Simulation summary

Formula & Symmetry & System & Functional & Surface energy [J/m2] \\
\hline
monoclinic K₃TbCl₆ (potassium terbium chloride) & P2₁/c & (10-2) surface & r²SCAN & 0.21 \\
CsLa$_{2}$Ti$_{2}$NbO$_{10}$(101) slab & No. 99 & - & r²SCAN & 0.95 \\
Hf2CuGe4 & Cmcm & (171) surface & r²SCAN & 1.42 \\
MoIr$_{7}$(111) slab & No. 225 & - & r²SCAN & 2.54 \\